Simulation summary

binary-encounter-Bethe (BEB) theory on Hartree-Fock orbitals with an ωB97M-V threshold run on gaseous NbBr5, name: niobium pentabromide (remark: not checked against measurements; Hartree-Fock's electronic state may differ from DFT's) finished: total electron impact ionisation cross-section at 100 eV = 21.4 Å², total electron impact ionisation cross-section at 200 eV = 16.2 Å², total electron impact ionisation cross-section at 500 eV = 9.16 Å², total electron impact ionisation cross-section at 1000 eV = 5.47 Å²